First-principles data

Compound & Space group & Functional & Lowest zone-center optical phonon frequency (negative if imaginary) [cm-1] \\
\hline
monoclinic ZrSnS$_4$ & C2/c, No. 15 & PET-OMat-S+D3(BJ) (machine-learned potential) & 47.64 \\